compound & space group & system & theory & remark & result \\
\hline
low-density amorphous InGaZnO4 (5.24 g/cm³) & - & 11 non-hydroxyl O atoms (those within 4 Å of the defect) at interstitial H (charge -1; as a hydroxyl; nearest metals Zn at 2.5 Å, In at 2.5 Å, In at 2.6 Å, Zn at 2.6 Å and In at 3.6 Å) & r²SCAN & not checked against measurements; a learned potential made the glass; metals trap two of the electrons, and in HSE06 such forms are almost never as stable as charge +1; includes a lasting rearrangement of the glass; without the cell's charged background, about 0.2 eV higher per unit of positive charge & mean O 1s binding energy shift in the initial-state approximation, relative to the same atoms without the defect 0.01 eV \\
clean (111) surface of iridium & - & Cl atom (bonded to Si, and to Ir of the surface) of intact adsorbed SiMe3Cl, surface coverage 0.98 nm⁻² & PBEsol ΔSCF on r²SCAN+rVV10 geometries & its lab check passed, but had no case like this; at best metastable, as a reacted form is lower & Cl 2p3/2 core-electron binding energy (CEBE) from EF on a scale anchored to one measured line 199.21 eV \\
[PdCl3(OH)]2− in water & - & square planar, S = 0 & ωB97M-V/SMD//B3LYP-D4 with no outer waters & - & intrinsic atomic orbital partial charge on palladium 0.73 e; average IAO charge per Cl ligand -0.68 e; IAO partial charge of the OH ligand -0.68 e; net atomic charge of the most positive H from IAO population analysis 0.359 e \\
Re (rhenium) & No. 194 & vacancy-assisted Mo migration, substitutional on the Re site, paired with V_Re & RPBE on r²SCAN geometries & the same calculation in r2SCAN missed its lab check on differences between solutes & Ea for diffusion, equilibrium cv 4.57 eV; diffusion activation energy at constant vacancy concentration 1.45 eV \\
gas-phase reaction TiHF⁻ → TiH⁻ + F & - & - & ωB97M-V//ωB97X-D3(BJ) & not checked against measurements; a ground state's spin is unsure; spin-contaminated & E_diss at 0 K 6.33 eV \\
V-doped 2H-MoS2 (P63/mmc) with 4.17% of Mo sites substituted (7.7×10²⁰ cm⁻³) & - & bulk layered phase, periodic dopants (q = 0), cell fixed to the undoped r2SCAN+rVV10 lattice & r²SCAN on r²SCAN+rVV10 geometries & not checked against measurements & change in the Fermi level's distance below the VBM on including SOC (rigid bands of the undoped host holding as many holes) 0.000 eV \\
reaction SiH4* + Cl* → SiH3* + HCl* on Sc/Si-terminated ScSi(010) (axes c < a < b) & - & - & r²SCAN+rVV10//rev-vdW-DF2 & the same calculation in rev-vdW-DF2 missed its lab check; the program warned about an electronic state; freeing the products takes more than this barrier; probably too high; no saddle, and the path may rise further; a reactant or product has no intact minimum & energy barrier of the proposed pathway from the isolated adsorbed reactants 2.59 eV \\
gas-phase dissociative electron attachment e⁻ + AlMe(NiPr2) → Al(NiPr2) + CH3⁻ & - & - & B2GP-PLYP-D3(BJ)//ωB97X-D3(BJ) & not checked against measurements & 0 K thermochemical threshold energy 1.65 eV \\
substitutional In at the Si site 0.3 Å below the Ni/Si-terminated NiSi(111) surface & - & indexed with b < a < c & rev-vdW-DF2 & - & vertical position of In above the clean surface's outermost atoms 0.21 Å; off-centre displacement of the indium atom 0.54 Å; In–Ni NN distance 2.52 Å; In–Si NN distance 2.71 Å; partial charge on In from Bader analysis 0.40 e; largest atomic displacement in the host lattice 0.20 Å \\
Mo(CO)6/Rh(111), clean surface & - & undissociated, 1.01 molecules/nm² & vdW-DF2 & the same calculation in r2SCAN+rVV10 missed its lab check; at best metastable, as a reacted form is lower in r2SCAN+rVV10 & adsorption energy (negative if bound) -0.40 eV \\
amorphous SiO2 with 4.1 Si-CH3 per nm² & - & F atom (in BF2; bonded to B; one of 2 alike) of reacted BF3 (split into CH3BF2 (with CH3 from the slab, with no bond to the surface) and F (on Si)), coverage 0.69 per nm² & PBEsol ΔSCF on r²SCAN+rVV10 geometries & not checked against measurements; one small patch, and a learned potential made the glass; other products may be lower & F 1s binding energy shift relative to F bonded to B in gas-phase BF3 -2.97 eV \\
Pca2_1 ZrO2:(Y,Ga) with 6.25% Y and 6.25% Ga on the cation sublattice and 3.12% charge-compensating V_O on the O sublattice & - & at zero stress, single quasirandom Zr28Y2Ga2O62 supercell without domain walls, tensor axes: 1 long axis, 3 along P (P = 0 in fluorite) & r²SCAN+rVV10 & not checked against measurements; functionals disagree widely & e33 -2.16 C/m2 \\
H-covered Si(001)-2×1 & - & reaction GaCH3(g) + H* → GaH(CH3)* (insertion in a surface bond) at a surface Ge atom next to Si, 2.36 nm² cell & RPBE//r²SCAN+rVV10 & not checked against measurements & activation energy from the adsorbed state 0.73 eV; ΔE‡ relative to separated reactants 0.70 eV; reverse activation energy 1.47 eV \\
initially clean β-Si3N4(10-10) with 9.1 Cl/nm² adsorbed & - & 1.32 nm^2 surface supercell & r²SCAN+rVV10 & a rebuilt layer, which a real surface needn't reach & broken back-bond count per simulation cell 3 \\
Si(100)-(2×1), with one Br on each dimer atom & - & etch step (*Si)2SiBr2 + HBr(g) → (*Si)SiBr3 + *SiH (HBr breaking the Si-Si back bond; once the site has reacted with 1 HBr), 1.18 nm² cell & RPBE//r²SCAN+rVV10 & not checked against measurements; includes the strain of a crowded layer & reactant adsorption energy before reaction (negative means binding) 0.06 eV; reaction energy from the separated reactants to the product 0.73 eV \\
theta-aluminum(III) oxide & - & Ga_i migration, path: the lowest for long-range travel along one line, charge +1 & r²SCAN & a rival form or path lies close; not checked against measurements & Em(ΔV/V0 = -1.5%, hydrostatic strain) 0.551 eV; Em(ΔV/V0 = +1.5%, hydrostatic strain) 0.608 eV; activation energy for migration under -2% biaxial strain in the (001) plane 0.773 eV; activation energy for migration under +2% biaxial strain in the (001) plane 0.512 eV; migration barrier Em, uniaxially stressed along [100] to -1% strain 0.562 eV; migration barrier Em, uniaxially stressed along [100] to +1% strain 0.588 eV \\
aqueous Si–N cleavage of the Si(NH2)2F-N(SiH3)2 cluster model of SiN_x with water as the reactant and H3PO4 as the promoter & - & 3 additional explicit water molecules, 1 M etchant, associative mechanism & ωB97M-V/SMD//B3LYP-D4 & this method missed its lab check & reactant complex (RC) electronic energy relative to infinitely separated reactants -56.5 kJ mol⁻¹; TS1 electronic energy relative to the free reactants (Si-O bond forms) -44.2 kJ mol⁻¹; ΔE_elec of the first intermediate (adduct) vs. separated reactants -80.3 kJ mol⁻¹; ΔE(TS2, H transfer) relative to separated reactants -73.6 kJ mol⁻¹; electronic energy ΔE of intermediate 2 (adduct) referenced to the free reactants -89.9 kJ mol⁻¹; electronic energy of the third saddle point (H transfer) relative to the separated-reactant limit -88.4 kJ mol⁻¹ \\
amorphous silicon oxyfluoride (SiOF) whose F atomic fraction is 7% (represented by Si36F8O68) & - & reaction Si-F + NH3 → Si-NH2 + HF of one molecule with one Si-F bond, at one 1.58 Å bond picked as typical, with the attacked Si bonded to F at 1.58, O at 1.60, O at 1.62 and O at 1.62 Å, and the leaving F to 1 Si, at the transition state & r²SCAN+rVV10 & the glass is a bond-switching model & attacked-Si Bader charge 3.24 e; Bader charge of the leaving fluorine -0.80 e; QTAIM charge of the molecule's N atom -1.53 e; QTAIM charge of the transferred H atom 0.60 e \\
NiF2(110) & - & reaction Ni(CH3)* + F* + Al(CH3)3(g) → Ni(CH3)2* + AlF(CH3)2(g) at a top Ni atom (originally bonded to 5 F), 1.20 nm² cell & rev-vdW-DF2//r²SCAN+rVV10 & not checked against measurements; includes a rearrangement of the surface & reaction energy of ligand uptake -1.09 eV \\
the reaction Ru(CH3C(O)CHC(CH2)O)(acac)* → Ru(acac)* + CH3C(O)CHC(CH2)O* on Ru(0001) & - & acac: acetylacetonate & r²SCAN+rVV10//rev-vdW-DF2 & this method puts whole depositions too far uphill & reaction energy relative to isolated adsorbed species, without coadsorbate interactions 0.42 eV \\
bixbyite In2O3 & Ia-3 & interstitial O next to interstitial O, charge +1, spin 1/2, about C1 symmetry, nucleus: O with 1 O at 1.33 Å and 2 In at 2.20 to 2.31 Å, part of the defect and with the most spin & HSE & - & p-orbital spin population in the atom's PAW sphere 0.483 electrons \\
gaseous WClBr4⁺ & - & singlet, cation of: tetrabromochlorotungsten & ωB97X-D3(BJ) & - & distance between W and Cl 2.241 Å; min. W-Br distance (centre to ligand) 2.341 Å; longest center-to-ligand W–Br distance 2.374 Å; smallest bromine–tungsten–bromine angle 90 degrees; largest Br–W–Br bond angle 120 degrees; smallest ∠(Br–W–Cl) 89 degrees \\
4H-carborundum & - & H interstitial defect adjacent to Ge at the Si position, 4H polytype, charge 0, spin 1/2, on the quasi-cubic site of Si, about Cs symmetry, nucleus: Si with 4 C at 1.88 to 1.89 Å, 3.95 Å from the atom with the most spin & PBEsol on HSE06 geometries & this charge is never the stable one & spin density integrated over the atom's Voronoi cell 0.018 electrons \\
polar o-ZrO2 with 6.25% of the cations replaced by Gd and 1.56% of the O sites left vacant as compensation & - & -1% biaxial strain relative to the polar phase's (001) plane, lowest-energy orientation for this phase, one Zr30Gd2O63 SQS cell & r²SCAN+rVV10 & - & mean net Bader charge of Gd 2.21 e; mean net Bader charge of Zr 2.68 e; mean net Bader charge of O -1.35 e \\